Simulation summary

Compound  Symmetry  Case  Functional  Result
RuB  P63/mmc  -  HSE06  lowest optical phonon at the zone centre (negative if imaginary) 191.5 cm⁻¹
BaCu$_2$O$_2$  I4$_1$/amd, tetragonal  shear strain of +4.5% between the [001] and [100] directions  r2SCAN  lowest optical phonon at the zone centre (negative if imaginary) 49.73 cm⁻¹; mean electronic relative permittivity 5.555; long-wavelength refractive index (mean over directions) 2.357
PdPt$_3$Si$_2$  Cm, monoclinic  -  PBEsol  lowest optical phonon at the zone centre (negative if imaginary) 97.78 cm⁻¹
Cd$_2$HgS$_4$Sn  Pmm2, orthorhombic  at the lattice parameters of Cd$_2$HgZnS$_4$  r2SCAN  lowest optical phonon at the zone centre (negative if imaginary) -75.44 cm⁻¹